Relaxed structures from a DFT study of one NH3 molecule in amorphous As2Se3

They can include metastable forms, forms that only their symmetry keeps from distorting, and reference structures, such as a clean host or a free molecule. Many lattices were held, and may come from another functional. Learned potentials proposed many of the starting structures, and made any amorphous part.

A cell of the film with one added NH3 (42 As, 3 H, 1 N and 63 Se atoms), relaxed in r2SCAN+rVV10:
109
Lattice="14.4986 0.0658 0.3982 0.066 14.5726 -0.5141 0.3982 -0.5143 14.3585" pbc="T T T"
Se 4.519 5.577 0.266
As 11.992 3.475 0.442
Se 7.724 3.268 0.505
As 0.978 13.892 0.547
Se 8.61 13.624 0.558
Se 12.506 6.977 0.931
As 0.107 5.832 1.069
As 8.887 8.625 1.332
Se 3.248 14.111 1.31
Se 0.34 11.696 1.444
Se 10.954 1.567 1.47
Se 2.803 3.346 1.587
Se 10.184 10.553 1.788
Se 13.923 3.571 1.874
Se 3.931 10.271 1.886
As 5.032 4.181 2.129
As 7.104 12.856 2.269
As 8.978 2.492 2.48
As 9.772 4.887 2.658
As 3.499 8.005 2.716
Se 6.89 8.523 2.844
Se 1.152 8.529 2.882
Se 5.964 0.407 3.173
Se 11.564 13.277 3.227
Se 0.168 6.454 3.402
As 5.446 10.452 3.733
Se 7.691 5.237 3.847
Se 10.266 7.944 3.778
As 13.846 12.671 3.848
As 2.251 3.693 3.943
As 2.228 -0.028 3.975
Se 4.138 5.172 4.242
Se 11.351 4.707 4.442
Se 8.262 13.112 4.381
As 8.174 7.506 4.696
Se 3.598 12.974 4.714
As 11.28 2.319 4.809
Se 13.126 10.595 4.835
Se 3.455 1.805 4.931
Se 4.337 8.694 4.941
As 10.94 11.672 4.951
Se 13.626 1.797 5.085
As 1.668 11.766 5.521
As 6.496 0.141 5.595
Se 7.586 2.275 5.754
Se 7.614 10.415 6.474
Se 11.191 13.345 6.72
Se 2.181 6.569 6.777
As 1.717 4.236 7.027
Se 0.717 13.443 7.04
Se 11.012 2.435 7.209
As 5.98 11.978 7.201
Se 10.916 6.788 7.319
Se 2.867 10.719 7.335
As 13.324 2.015 7.54
Se 14.042 8.787 7.718
Se 13.846 4.404 7.778
Se 7.953 4.904 7.81
Se 7.539 13.745 7.937
Se 10.71 10.052 8.017
As 7.962 2.499 8.142
Se 3.775 -0.091 8.325
As 7.781 8.943 8.437
As 12.18 11.937 8.391
As 0.771 7.15 8.652
As 2.362 12.746 8.677
Se 5.382 8.673 8.809
As 12.018 8.248 8.921
As 10.011 5.311 8.981
Se 5.795 2.497 9.168
Se 2.642 4.124 9.29
As 5.499 10.954 9.516
As 5.692 0.168 9.804
N 11.98 2.035 9.941
H 11.596 1.089 10.034
Se 2.215 8.564 9.977
H 11.211 2.696 10.069
Se 7.797 10.647 10.136
Se 11.191 13.082 10.283
As 0.821 3.105 10.393
Se 9.203 6.997 10.585
Se 14.206 10.939 10.643
H 12.625 2.175 10.72
Se 1.695 0.878 10.94
Se 4.872 5.762 10.972
As 13.382 13.115 11.373
Se 8.734 3.74 11.56
As 2.812 6.852 11.614
As 4.122 13.58 11.719
Se 12.158 5.147 11.768
As 6.071 7.531 12.125
Se 8.317 0.238 12.172
As 9.876 5.666 12.482
Se 1.453 3.87 12.588
Se 12.017 8.744 12.636
Se 2.003 12.713 12.668
Se 5.96 12.447 12.818
As 13.987 10.172 12.933
As 13.429 6.814 12.961
Se 3.981 8.479 12.965
Se 4.657 1.172 13.062
Se 13.233 1.423 13.116
As 9.588 2.076 13.082
As 1.099 1.533 13.215
Se 12.981 12.267 13.61
As 6.695 0.08 14.004
Se 6.909 6.241 14.027
Se 8.007 9.457 13.978
As 9.857 10.986 14.008

A cell of the film with one added NH3 (42 As, 3 H, 1 N and 63 Se atoms), relaxed in r2SCAN+rVV10:
109
Lattice="14.4986 0.0658 0.3982 0.066 14.5726 -0.5141 0.3982 -0.5143 14.3585" pbc="T T T"
Se 4.512 5.783 0.065
Se 7.623 3.199 0.497
As 11.845 3.502 0.497
Se 8.864 13.489 0.48
As 0.868 13.566 0.475
Se 12.421 7.074 0.857
Se 0.339 11.3 1.175
Se 2.591 3.794 1.448
As 14.519 5.992 1.387
As 9.054 8.458 1.375
Se 2.997 13.856 1.633
Se 10.915 1.605 1.673
Se 10.398 10.418 1.675
Se 4.068 10.516 1.781
As 4.925 4.413 1.946
Se 13.73 3.746 1.988
As 7.539 12.604 2.273
As 8.81 2.41 2.512
As 3.807 8.182 2.622
Se 1.382 8.571 2.748
As 9.598 4.774 2.766
Se 7.126 8.77 2.797
Se 5.981 -0.042 3.12
Se 11.835 13.061 3.193
Se 0.276 6.573 3.316
As 1.893 0.931 3.526
As 14.085 12.33 3.648
H 3.301 12.594 3.699
As 2.277 4.093 3.837
Se 7.471 5.242 3.78
Se 10.272 7.738 3.762
As 5.28 10.926 3.794
Se 4.13 5.615 4.036
Se 3.779 2.186 4.313
Se 8.718 13.357 4.264
N 3.832 12.235 4.507
As 8.09 7.519 4.615
Se 10.99 4.515 4.694
Se 13.316 10.383 4.829
Se 13.271 1.692 4.894
Se 4.449 8.931 4.872
As 11.107 11.473 4.914
H 4.257 13.03 4.996
As 10.891 2.153 5.099
H 3.188 11.779 5.181
As 6.638 -0.06 5.502
Se 7.295 2.25 5.684
Se 1.807 0.293 5.907
As 0.275 13.164 6.14
Se 7.78 10.497 6.43
Se 11.19 13.155 6.7
Se 2.392 6.286 6.866
Se 1.764 11.397 6.943
As 2.001 3.93 7.159
As 6.101 11.972 7.212
As 13.449 1.799 7.272
Se 11.003 6.613 7.308
Se 11.101 2.315 7.539
Se 14.098 4.112 7.706
Se 7.95 4.821 7.746
Se 14.124 8.479 7.661
As 7.927 2.417 8.022
Se 10.842 9.872 7.99
Se 7.596 13.71 8.027
As 7.818 8.908 8.293
Se 3.859 -0.121 8.379
As 12.252 11.806 8.383
Se 0.458 14.183 8.382
As 0.873 6.911 8.646
Se 5.387 8.711 8.575
As 2.404 12.8 8.846
As 12.112 8.039 8.915
As 10.01 5.168 8.953
Se 5.908 2.457 9.32
Se 2.664 3.959 9.504
As 5.574 10.905 9.486
Se 2.228 8.513 9.84
As 5.753 0.121 9.905
Se 7.85 10.502 10.102
Se 11.264 12.989 10.23
As 0.805 2.882 10.493
Se 9.205 6.911 10.499
Se 14.328 10.965 10.606
Se 4.963 5.843 10.882
Se 1.823 0.832 11.351
As 13.427 13.093 11.357
Se 8.724 3.681 11.561
As 2.964 6.98 11.603
Se 12.14 5.06 11.748
As 4.322 13.457 11.925
As 6.259 7.604 11.966
Se 8.408 0.166 12.189
As 9.864 5.63 12.44
Se 12.007 8.711 12.432
Se 1.31 3.902 12.632
Se 4.208 8.706 12.744
Se 2.18 12.477 12.69
As 13.986 10.096 12.848
As 13.398 6.78 12.878
Se 6.131 12.273 12.997
As 9.57 2.06 13.112
Se 13.165 1.423 13.215
Se 4.8 1.002 13.391
As 0.973 1.643 13.497
Se 13.01 12.165 13.593
Se 6.979 6.337 13.93
As 10.011 10.787 13.901
Se 8.114 9.345 13.972
As 6.92 -0.088 14.135

A cell of the film with one added NH3 (42 As, 3 H, 1 N and 63 Se atoms), relaxed in r2SCAN+rVV10:
109
Lattice="14.4986 0.0658 0.3982 0.066 14.5726 -0.5141 0.3982 -0.5143 14.3585" pbc="T T T"
Se 4.376 5.422 0.029
As 11.697 3.514 0.235
As 1.037 13.963 0.414
Se 8.391 13.688 0.645
Se 7.695 3.235 0.664
Se 12.361 7.193 0.807
As 14.434 6.044 1.197
Se 3.319 14.095 1.242
Se 0.273 11.819 1.3
Se 2.519 3.204 1.38
As 8.686 8.597 1.38
Se 11.013 1.579 1.499
Se 13.681 3.743 1.589
Se 3.948 10.387 1.747
As 4.738 4.042 1.94
Se 10.001 10.514 1.851
As 6.768 13.102 2.352
As 3.364 8.143 2.504
As 9.02 2.397 2.566
Se 1.017 8.665 2.564
As 9.785 4.786 2.824
Se 6.739 8.404 2.938
Se 11.408 13.242 3.076
Se 5.998 0.803 3.334
As 2.222 14.271 3.344
Se 14.564 6.649 3.536
As 1.822 3.756 3.643
As 5.38 10.479 3.673
As 13.702 12.727 3.725
Se 10.141 7.844 3.816
Se 7.636 5.105 3.875
Se 3.801 5.168 3.932
Se 7.995 13.009 4.377
Se 13.827 1.727 4.584
Se 11.322 4.59 4.661
Se 13.071 10.621 4.705
Se 3.786 13.012 4.66
As 8.081 7.39 4.765
Se 4.035 8.826 4.798
As 10.829 11.64 4.828
Se 2.72 1.806 4.94
As 11.447 2.209 4.998
H 4.918 2.841 5.253
H 6.499 3.352 5.439
As 1.926 11.607 5.436
As 6.59 0.512 5.688
N 5.79 2.689 5.766
Se 8.7 1.588 6.157
Se 7.676 10.336 6.48
Se 11.022 13.318 6.582
H 5.614 2.845 6.764
Se 0.814 13.285 6.834
As 14.277 2.05 6.924
As 2.546 4.398 6.99
Se 2.721 6.784 7.046
Se 14.668 4.45 7.089
As 6.066 11.911 7.243
Se 11.904 2.392 7.381
Se 11.128 6.734 7.428
Se 3.018 10.704 7.367
Se 14.242 8.699 7.628
Se 8.219 4.807 7.803
Se 10.842 9.998 7.907
Se 7.614 13.599 8.079
Se 3.881 -0.064 8.278
As 12.129 12.021 8.263
As 8.48 2.481 8.403
As 7.854 8.863 8.44
As 2.405 12.784 8.581
As 0.964 7.133 8.654
Se 5.466 8.611 8.833
As 12.226 8.308 8.91
As 10.153 5.352 9.123
Se 6.183 2.432 9.17
Se 2.861 3.961 9.367
As 5.604 10.89 9.542
As 5.778 0.119 9.821
As 0.783 3.097 10.085
Se 2.173 8.63 10.115
Se 11.044 13.138 10.112
Se 7.903 10.552 10.153
Se 14.107 11.044 10.55
Se 9.184 7.026 10.646
Se 1.453 0.846 10.767
Se 4.876 5.811 10.988
As 13.2 13.227 11.23
As 4.022 13.578 11.576
Se 8.675 3.805 11.687
As 2.826 6.885 11.689
Se 12.115 5.238 11.771
Se 8.19 0.274 12.21
As 6.1 7.534 12.195
Se 1.202 3.865 12.337
Se 11.805 8.928 12.541
Se 1.943 12.68 12.546
As 9.858 5.722 12.564
Se 5.851 12.479 12.732
Se 12.869 1.579 12.761
As 13.28 7.047 12.848
As 13.794 10.332 12.847
Se 4.48 1.177 12.949
As 0.714 1.567 12.975
Se 4.012 8.518 13.008
As 9.469 2.084 13.166
Se 12.765 12.423 13.479
As 6.509 0.11 13.979
Se 6.786 6.154 14.091
As 9.591 11.024 14.138
Se 7.705 9.538 14.203

A cell of the film with one added NH3 (42 As, 3 H, 1 N and 63 Se atoms), relaxed in r2SCAN+rVV10:
109
Lattice="14.4986 0.0658 0.3982 0.066 14.5726 -0.5141 0.3982 -0.5143 14.3585" pbc="T T T"
As 11.771 3.571 0.423
Se 3.783 6.536 0.434
As 0.839 13.885 0.522
Se 7.758 3.39 0.63
Se 8.677 13.498 0.714
Se 12.522 7.2 0.813
Se 0.433 11.554 1.166
As 14.547 5.98 1.327
As 8.772 8.514 1.338
Se 3.052 14.145 1.423
Se 10.973 1.603 1.589
Se 2.447 3.389 1.585
Se 10.229 10.353 1.746
As 4.61 4.405 1.845
Se 13.683 3.757 1.863
Se 4.084 10.291 2.04
H 5.614 1.84 2.202
As 8.947 2.412 2.574
As 7.624 12.431 2.599
Se 1.319 8.56 2.744
As 3.679 8.02 2.84
N 5.325 2.559 2.869
Se 5.814 13.999 2.941
As 9.769 4.755 2.951
Se 6.924 8.522 3.036
Se 11.758 13.037 3.052
Se 0.171 6.565 3.251
H 6.132 2.809 3.446
H 4.616 2.155 3.496
As 13.967 12.261 3.68
Se 10.318 7.792 3.82
Se 7.632 5.201 3.932
As 1.843 -0.124 4.015
As 1.979 3.76 3.969
As 5.494 10.449 3.986
Se 3.974 5.129 4.121
Se 13.123 10.154 4.489
Se 8.749 13.477 4.483
As 8.246 7.459 4.808
Se 11.207 4.485 4.856
As 11.105 11.489 4.858
Se 3.113 12.91 4.891
Se 2.885 1.75 5.147
Se 13.549 1.677 5.108
As 11.158 2.14 5.33
Se 4.381 8.831 5.253
As 6.634 14.381 5.259
Se 7.155 2.187 5.78
As 1.251 11.944 6.065
Se 7.759 10.518 6.53
Se 11.747 13.194 6.478
As 1.983 4.635 6.816
Se 2.521 6.918 7.22
As 6.102 12.045 7.303
As 13.866 2.324 7.411
Se 14.09 4.754 7.355
Se 10.938 6.709 7.375
Se 2.815 10.885 7.569
Se 0.722 13.701 7.716
Se 11.479 2.351 7.76
Se 7.996 4.838 7.752
Se 14.059 8.607 7.824
Se 10.77 10.002 7.93
As 8.039 2.437 8.014
Se 7.722 13.727 8.103
As 7.851 8.995 8.449
As 12.322 11.82 8.366
Se 4.012 -0.098 8.501
Se 5.437 8.78 8.809
Se 2.747 3.636 8.895
As 0.859 7.192 8.932
As 9.996 5.243 9.033
As 11.982 8.194 8.975
As 2.562 12.848 9.027
Se 6.162 2.485 9.51
As 5.615 11.009 9.613
As 5.912 0.142 10.005
As 0.773 3.106 10.078
Se 11.245 13.116 10.093
Se 2.067 8.803 10.248
Se 7.906 10.636 10.216
Se 9.116 6.964 10.556
Se 14.376 11.167 10.629
Se 1.679 1.052 11.002
Se 4.525 5.971 11.072
As 13.368 13.287 11.28
Se 8.683 3.809 11.692
Se 12.099 5.209 11.773
As 4.243 13.725 11.903
As 6.071 7.568 12.044
As 2.78 7.308 12.058
Se 1.225 4.163 12.25
Se 8.436 0.192 12.383
As 9.863 5.762 12.512
Se 12.037 8.898 12.465
Se 2.015 12.946 12.638
As 13.417 6.943 12.83
Se 4.289 9.061 12.759
As 14.012 10.315 12.861
Se 13.059 1.64 13.004
As 0.896 1.908 13.148
Se 5.966 12.487 13.072
As 9.584 2.156 13.203
Se 4.839 1.279 13.305
Se 12.943 12.388 13.505
As 9.867 10.897 14.028
Se 7.956 9.427 14.057
As 6.828 0.073 14.216
Se 6.414 6.387 14.17

A cell of the film with one added NH3 (42 As, 3 H, 1 N and 63 Se atoms), relaxed in r2SCAN+rVV10:
109
Lattice="14.1079 -0.1771 -0.0477 -0.1862 14.6482 0.2747 -0.0532 0.2652 14.6009" pbc="T T T"
As 3.109 4.923 0.106
As 2.989 11.747 0.341
As 9.788 6.378 0.607
As 10.505 12.639 0.84
Se 0.269 6.371 0.866
Se 4.769 10.228 0.993
Se 2.528 7.065 1.108
Se 2.496 0.447 1.428
Se 8.419 0.821 1.412
As 12.358 0.761 1.377
Se 6.611 7.455 1.426
As 4.561 1.732 1.525
Se 12.319 11.218 1.569
Se 10.572 8.326 1.726
H 7.775 4.751 1.846
As 0.077 12.932 1.971
Se 3.718 3.942 2.19
Se 1.591 11.056 2.204
Se 8.677 11.695 2.213
Se 5.437 13.44 2.246
As 10.401 1.564 2.711
Se 13.558 2.424 2.663
H 7.529 3.307 2.655
N 7.706 4.312 2.771
H 8.604 4.451 3.258
As 7.164 8.707 3.34
As 7.715 13.784 3.289
Se 11.168 5.194 3.434
As 12.037 7.455 3.455
As 6.179 5.361 3.797
As 0.971 1.159 3.938
Se 4.83 9.384 3.945
Se 13.915 13.417 4.246
As 4.053 13.483 4.197
Se 4.123 1.273 4.536
Se 10.287 14.391 4.478
Se 3.228 6.617 4.67
Se 7.605 6.913 4.914
As 1.83 4.624 5.015
As 6.451 1.656 5.238
Se 10.814 8.646 5.176
Se 13.837 10.204 5.168
As 12.168 4.397 5.517
Se 6.356 4.008 5.827
Se -0.018 6.035 5.758
Se 5.71 12.801 5.806
Se 9.466 2.455 6.01
As 2.018 10.42 6.033
Se 0.037 1.722 6.133
Se 5.062 9.284 6.26
As 12.819 8.538 6.548
As 10.954 0.802 6.906
As 3.748 7.33 6.944
Se 2.839 4.009 7.095
Se 10.9 5.67 7.141
As 2.081 1.699 7.385
Se 8.544 10.842 7.395
As 10.896 11.513 7.411
As 4.502 14.018 7.534
Se 6.308 1.163 7.613
Se 1.666 12.28 7.581
Se 1.823 8.656 7.662
As 9.669 3.81 8.044
Se 9.086 14.187 8.385
As 8.79 8.739 8.525
Se 11.981 9.686 8.507
Se 6.374 8.462 8.806
Se 11.379 2.361 8.906
As -0.046 4.136 8.906
Se 5.069 12.562 9.368
Se 12.719 13.894 9.393
As 10.6 12.702 9.544
Se 1.179 2.112 9.556
Se 1.631 5.797 9.607
As 2.82 11.612 9.58
Se 6.115 4.514 10.359
Se 9.386 5.998 10.454
Se 9.058 9.705 10.731
Se 1.951 13.583 10.715
Se 6.514 0.826 10.861
Se 12.853 4.387 10.911
Se 3.982 7.557 10.929
As 8.624 2.031 11.014
As 13.823 12.574 11.075
As 6.352 8.15 11.163
As 4.204 5.224 11.66
As 7.558 13.475 11.691
As 0.686 5.786 11.817
As 10.316 7.852 11.759
Se -0.07 8.054 11.819
Se 9.689 0.115 12.02
As 7.665 5.36 12.025
Se 5.827 10.312 12.143
As 13.212 1.353 12.209
Se 1.19 2.533 12.989
Se 8.51 3.352 13.045
Se 2.227 10.449 13.22
Se 13.343 13.688 13.196
Se 8.688 8.019 13.543
Se 9.768 11.6 13.519
As 2.573 0.672 13.558
As 4.2 9.106 13.631
Se 4.533 2.066 13.659
Se 5.264 5.653 13.814
Se 6.445 13.304 13.842
Se 11.696 5.978 13.892
Se 11.767 2.195 13.982
As 13.086 7.977 13.983
As 7.449 11.217 14.462

A cell of the film with one added NH3 (42 As, 3 H, 1 N and 63 Se atoms), relaxed in r2SCAN+rVV10:
109
Lattice="14.1079 -0.1771 -0.0477 -0.1862 14.6482 0.2747 -0.0532 0.2652 14.6009" pbc="T T T"
As 3.015 11.436 0.532
Se -0.069 5.825 0.584
Se 4.253 9.372 0.728
As 9.84 6.26 0.889
Se 8.581 0.467 1.329
As 4.823 1.41 1.318
Se 2.144 6.353 1.295
Se 2.64 0.357 1.397
As 10.664 12.521 1.386
As 12.418 0.81 1.453
Se 10.834 8.214 1.841
Se 5.865 6.298 1.887
Se 12.529 11.062 1.911
Se 4.209 3.697 1.986
As 0.213 12.855 2.141
Se 5.624 13.034 2.252
Se 1.765 11.037 2.547
As 6.904 8.384 2.59
Se 8.89 11.487 2.634
As 10.332 1.562 2.651
Se 13.629 2.46 2.74
As 7.447 5.001 3.206
As 7.806 13.581 3.363
As 12.333 7.261 3.522
Se 11.182 5.142 3.661
Se 5.035 9.443 3.784
As 1.125 1.209 3.948
Se 8.097 7.099 4.233
As 4.222 13.32 4.171
Se 4.365 1.145 4.31
Se -0.078 13.676 4.405
Se 3.221 6.789 4.591
Se 10.367 14.494 4.55
As 6.651 1.776 4.999
As 2.021 4.698 4.954
Se 6.23 4.17 5.131
Se 11.247 8.496 5.309
Se -0.02 10.369 5.348
As 12.278 4.318 5.671
Se 0.107 5.954 5.848
Se 5.755 12.743 5.944
Se 5.528 9.057 6.039
As 2.288 10.645 6.048
Se 0.232 1.815 6.148
Se 9.552 2.614 6.078
As 10.937 0.799 6.807
As 3.942 7.367 6.824
H 7.637 7.627 6.78
As 13.196 8.519 6.758
Se 3.174 4.086 6.947
Se 8.708 10.67 6.942
H 9.173 7.093 7.232
Se 6.418 1.433 7.385
Se 11.161 5.602 7.429
As 11.031 11.409 7.353
As 4.561 14.323 7.387
As 2.226 1.895 7.458
Se 1.799 12.57 7.464
N 8.262 7.441 7.582
Se 2.335 8.98 7.777
As 9.746 3.779 8.229
H 7.844 6.718 8.18
Se 9.058 14.12 8.2
Se 12.022 9.647 8.6
As 8.486 9.133 8.724
As 13.645 3.95 8.821
Se 6.105 9.42 8.909
Se 11.245 2.163 9.093
Se 0.864 6.19 9.184
As 10.524 12.645 9.425
Se 12.648 13.825 9.427
Se 1.164 2.407 9.529
As 2.9 11.969 9.516
Se 4.975 13.305 9.53
Se 3.709 7.123 10.224
Se 6.351 4.604 10.3
Se 1.794 13.75 10.728
Se 7.009 1.339 10.819
Se 9.194 6.635 10.791
Se 12.765 4.282 11.045
As 5.716 8.275 11.025
As 13.77 12.529 11.146
As 4.112 4.981 11.244
As 9.036 2.479 11.504
As 0.605 5.899 11.541
As 7.895 13.879 11.536
Se 8.171 10.235 11.712
Se 13.771 7.912 11.789
Se 4.563 10.178 11.879
As 7.46 5.646 12.215
As 13.205 1.252 12.252
Se 9.844 0.402 12.439
As 9.761 8.467 12.357
Se 1.254 2.349 12.907
As 3.047 8.906 13.27
Se 13.323 13.607 13.3
Se 4.777 5.816 13.428
Se 6.568 13.145 13.444
As 2.575 0.468 13.525
Se 4.607 1.769 13.452
Se 8.347 3.795 13.485
Se 1.39 10.637 13.566
Se 11.358 6.065 13.709
Se 10.141 11.785 13.81
As 7.808 11.165 13.984
Se 11.952 2.324 14.057
As 12.992 7.847 14.086
Se 8.279 7.9 14.16
As 2.955 4.723 14.671

A cell of the film with one added NH3 (42 As, 3 H, 1 N and 63 Se atoms), relaxed in r2SCAN+rVV10:
109
Lattice="14.1079 -0.1771 -0.0477 -0.1862 14.6482 0.2747 -0.0532 0.2652 14.6009" pbc="T T T"
Se 12.444 0.169 0.062
H 9.871 3.125 0.293
As 3.021 11.642 0.382
H 11.182 2.111 0.524
Se 4.742 9.966 0.635
As 9.629 6.327 0.788
Se 8.345 0.499 0.921
Se 0.155 6.263 0.906
Se 2.389 7.002 0.889
N 10.541 2.778 1.001
As 10.752 12.942 0.974
Se 2.399 0.663 1.44
As 4.53 1.844 1.388
H 11.089 3.564 1.374
Se 12.428 11.315 1.682
Se 6.36 6.362 1.869
Se 10.434 8.255 1.945
Se 3.833 4.09 1.982
Se 5.126 13.411 2.039
As 0.227 12.909 2.067
Se 8.225 11.502 2.212
Se 1.683 10.981 2.3
As 9.614 1.814 2.533
As 7.365 13.65 2.937
As 11.423 0.175 3.039
As 7.011 8.398 3.003
Se 12.777 2.101 3.491
As 7.627 5.132 3.589
As 12.023 7.424 3.612
Se 4.841 9.407 3.678
Se 11.054 5.224 3.859
As 0.805 1.247 4.113
As 3.883 13.541 4.115
Se 4.122 1.32 4.384
Se -0.052 13.561 4.437
Se 3.266 6.717 4.507
As 6.491 1.714 4.934
As 1.988 4.712 5.05
Se 7.525 7.106 4.979
Se 6.105 4.096 5.157
Se 13.929 10.197 5.179
Se 9.881 14.186 5.181
Se 10.931 8.688 5.367
Se 5.682 12.864 5.557
As 12.339 4.486 5.846
Se 0.155 6.118 5.87
As 2.164 10.479 5.871
Se 5.269 9.344 5.972
Se 9.568 2.742 6.226
Se 0.314 1.705 6.432
As 3.954 7.409 6.723
As 12.98 8.602 6.678
As 10.963 0.906 6.888
Se 3.133 4.198 7.077
Se 6.5 1.274 7.317
As 11.105 11.615 7.447
Se 1.956 12.368 7.399
As 4.682 14.115 7.388
Se 8.75 10.946 7.471
As 2.415 1.913 7.559
Se 11.26 5.776 7.575
Se 2.129 8.801 7.58
As 9.884 3.942 8.353
Se 9.226 14.312 8.545
Se 6.589 8.499 8.592
Se 12.176 9.824 8.624
As 8.995 8.911 8.707
As 13.853 3.956 9.012
Se 5.44 12.556 9.063
Se 11.435 2.367 9.243
As 3.19 11.665 9.371
Se 12.957 14.043 9.398
Se 1.138 6.198 9.477
As 10.833 12.828 9.584
Se 1.358 2.336 9.664
Se 6.234 4.59 10.156
Se 3.898 7.422 10.337
Se 2.318 13.667 10.45
Se 9.44 6.231 10.631
As 0.177 12.553 10.593
Se 6.474 0.861 10.727
As 6.143 8.195 10.909
Se 8.977 9.933 10.924
As 8.497 2.177 10.956
Se 12.909 4.269 11.189
As 4.125 5.185 11.238
Se 5.409 10.347 11.712
As 7.583 13.598 11.679
As 0.684 5.935 11.787
Se 13.741 7.91 11.907
Se 9.633 0.342 12.029
As 7.551 5.525 11.961
As 10.094 8.11 12.09
As 13.076 0.473 12.331
Se 13.714 12.88 12.85
Se 0.855 2.109 12.917
Se 8.23 3.442 13.017
As 3.843 9.151 13.177
Se 1.912 10.604 13.207
Se 4.995 5.775 13.43
Se 4.345 2.111 13.514
As 2.522 0.542 13.617
Se 10.013 12.001 13.573
Se 8.394 8.013 13.813
Se 6.453 13.362 13.824
Se 11.469 5.947 13.986
As 12.894 7.907 14.146
As 7.746 11.41 14.429
As 2.901 5.111 14.5

A cell of the film with one added NH3 (42 As, 3 H, 1 N and 63 Se atoms), relaxed in r2SCAN+rVV10:
109
Lattice="14.1079 -0.1771 -0.0477 -0.1862 14.6482 0.2747 -0.0532 0.2652 14.6009" pbc="T T T"
H 7.201 2.636 0.059
H 6.412 4.031 0.489
As 3.119 11.682 0.465
Se 4.72 9.879 0.73
N 6.65 3.084 0.797
As 9.608 6.179 0.766
Se 0.101 6.172 0.872
Se 2.319 6.986 1.015
As 10.678 12.467 0.958
Se 8.718 0.486 1.347
As 4.705 1.869 1.36
Se 2.548 0.361 1.468
As 12.456 0.679 1.584
H 7.227 3.124 1.637
Se 12.404 11.059 1.803
Se 10.364 8.144 1.907
Se 3.696 3.986 2.029
As 0.157 12.886 2.045
Se 6.302 6.376 2.065
Se 8.704 11.448 2.146
Se 5.487 13.384 2.146
Se 1.713 11.029 2.328
Se 13.625 2.431 2.75
As 10.439 1.431 2.853
As 6.97 8.426 3.141
As 7.685 13.57 3.182
As 12.027 7.386 3.535
Se 11.105 5.171 3.714
As 7.612 5.175 3.792
Se 4.809 9.462 3.807
As 1.109 1.186 3.96
As 4.113 13.536 4.144
Se 4.265 1.3 4.425
Se -0.1 13.633 4.354
Se 3.206 6.727 4.605
Se 10.245 14.378 4.778
As 1.934 4.694 5.067
Se 7.487 7.176 5.138
Se 13.908 10.239 5.149
As 6.571 1.726 5.156
Se 6.09 4.109 5.338
Se 10.933 8.638 5.301
As 12.249 4.429 5.738
Se 5.809 12.898 5.735
Se 0.065 6.063 5.861
As 2.081 10.622 6
Se 9.452 2.705 6.133
Se 5.185 9.372 6.104
Se 0.199 1.821 6.169
As 12.977 8.604 6.618
As 10.92 0.928 6.794
As 3.828 7.453 6.825
Se 3.043 4.119 7.098
Se 11.08 5.75 7.4
As 11.014 11.575 7.362
As 4.547 14.103 7.434
Se 6.321 1.281 7.537
As 2.177 1.873 7.523
Se 8.657 10.893 7.489
Se 1.629 12.448 7.556
Se 2.014 8.884 7.656
As 9.74 3.938 8.252
Se 9.122 14.236 8.274
Se 12.129 9.827 8.543
Se 6.551 8.424 8.659
As 8.953 8.838 8.694
As 13.753 4.043 8.967
Se 11.315 2.4 9.16
Se 5.071 12.542 9.206
Se 12.732 14.076 9.448
Se 1.116 6.201 9.473
As 2.79 11.762 9.548
As 10.661 12.796 9.47
Se 1.14 2.363 9.623
Se 6.192 4.405 10.252
Se 3.914 7.334 10.403
Se 9.393 6.231 10.541
As 8.593 1.838 10.661
Se 1.968 13.783 10.652
Se 6.425 0.688 10.825
Se 8.981 9.868 10.906
As 6.165 8.069 10.984
As 13.887 12.661 11.011
Se 12.812 4.363 11.158
As 4.147 5.128 11.366
As 7.506 13.372 11.599
As 0.629 5.955 11.785
Se 5.489 10.225 11.833
As 7.699 5.24 11.948
Se 13.733 7.953 11.94
Se 9.515 14.661 12.037
As 10.045 8.024 12.099
As 13.108 1.273 12.364
Se 8.819 3.227 12.645
Se 1.059 2.486 13.127
As 3.777 9.154 13.241
Se 13.351 13.587 13.228
Se 1.952 10.741 13.253
Se 4.438 2.052 13.537
Se 5.042 5.862 13.512
Se 9.981 11.529 13.546
As 2.484 0.626 13.64
Se 8.326 7.852 13.803
Se 6.598 13.237 13.847
Se 11.465 5.86 13.984
Se 11.654 1.99 14.185
As 12.841 7.861 14.163
As 7.681 11.172 14.419
As 2.92 5.172 14.549
